Computed values

* niobium mononitride (NbN), slab model of the (10-10) surface, ~8 Å thick, outermost Nb replaced by Hf: PBE D(E) averaged from about 0.2 eV below to about 0.2 eV above E_F 0.374 states/eV per atom
* rhombohedral Fe2Co4InSb (R-3m), Al at the In position, 1 in every 4 substituted: PBE (remark: doubtful) D(E) averaged from about 0.4 eV below to about 0.4 eV above E_F 0.692 states/eV per atom, DOS spin polarization near E_F -46.90 %
* trigonal CrMnTe2 (P-3m1), (11-20) surface plane, 4.2-Å-thick slab: PBE γ_surf 0.3 J/m^2
* monoclinic arsenic(III) selenide (As2Se3) (C2/m): PBE+D3 direction-averaged hole mass m_h (harmonic mean) 0.216 m_0
* WMo2 (Fmmm), (001) surface, 6.7 Å film: PET-OMat-S (machine-learned potential) γ_surf 2.8 J/m^2
* InGaSe2 (P63mc), sheet, 2 layers: HSE06@PBE calculated E_g (direct) 1.756 eV
* SnSiO4 (Cmmm), (010) surface, 6.4 Å film: r2SCAN electron affinity 5.5 eV
* trigonal zinc silicon nitride (ZnSiN2) (P3m1), (11-20) surface plane, 4.6-Å-thick slab: r2SCAN ⟨d_NN⟩ 1.748 Å, film thickness t from the outermost nuclear positions 3.423 Å, shortest interatomic contact 1.629 Å
* Zn5CdS2Se4 (R3): Stillinger-Weber (force field) volume 23 Å^3/atom
* orthorhombic indium monoiodide (InI) (Cmcm), isolated sheet, 1-layer slab: rev-vdW-DF2 ⟨d_NN⟩ 3.226 Å, vertical distance between the top and bottom atoms 3.606 Å, cell parameter a 4.867 Å
* ThCr2Si2-type Ba-122, (100) surface plane, 9.8-Å-thick slab: r2SCAN+rVV10 (remark: doubtful) D(E) averaged from about 0.2 eV below to about 0.2 eV above E_F 0.806 states/eV per atom
* trigonal Ag2In3 (P-3m1), (0001) surface plane, 11.7-Å-thick slab: PBEsol γ_surf 0.6 J/m^2
* trigonal LiCuClBr (P3m1), (11-20) surface plane, 5.8-Å-thick slab: HSE06 calculated electronic band gap 4.2 eV
* trigonal Cd2SSe (P3m1), Bi at the Se position, 1 in every 9 substituted: PBEsol largest single-site spin moment (m_max) 0.249 μ_B
* orthorhombic FeCoB2 (Pmn21), (100) surface plane, 9.0-Å-thick slab: PBE D(E) averaged from about 0.2 eV below to about 0.2 eV above E_F 0.605 states/eV per atom, DOS spin polarization near E_F -49.42 %, largest single-site spin moment (m_max) 1.975 μ_B
* monoclinic tungsten diphosphide (WP2) (C2/m), (100) surface plane, 14.9-Å-thick slab: rev-vdW-DF2 (remark: doubtful: it includes the strain energy of another functional's geometry) γ_surf 1.8 J/m^2